First-principles data

Within DFT-r2SCAN, AgInS2 [R-3m] is found to have a mass density of 5.97 g/cm3, a decomposition energy (negative if stable) of 44 meV per atom and an E$_{coh}$ per atom of 3.33 eV per atom. Measurements on AgInS2 (chalcopyrite, I-42d) find a density of 4.97 g/cm³.
Within DFT-r2SCAN, Sn$_{3}$Ca$_{9}$O$_{2}$ [No. 164] is found to have a mass density of 3.56 g/cm3, a decomposition energy (negative if stable) of 20 meV per atom and an E$_{coh}$ per atom of 3.88 eV per atom.